DFT results

r²SCAN on r²SCAN+rVV10 geometries predicts that intact adsorbed PH3 on pristine Ru(0001) (θ = 0.99 nm⁻²) (remark: at best metastable, as a reacted form is lower) has a work function after adsorption of 4.46 eV.